According to HSE06, a defect pair of lithium in an interstitial position and an yttrium substitutional on hafnium (Liᵢ–Y_Hf) in baddeleyite-type hafnium oxide has a binding energy (positive if they attract) (Y_Hf(0) + Li_i(+1) → Y_Hf–Li_i(+1)) of 0.12 eV and a binding energy (positive if they attract) (Y_Hf(-1) + Li_i(+1) → Y_Hf–Li_i(0)) of 0.30 eV.